Compound	Space group	Functional	Paramagnet's gap by DMFT [eV]	Largest instantaneous local moment along one axis by DMFT [μB]	Paramagnet's largest lasting local moment along one axis by DMFT [μB]
Mn-Fe-Al compound Mn2Fe3Al4	P-3m1, #164	r2SCAN+DMFT at 600 K with a fixed double counting, paramagnetic	0.0	2.59	1.98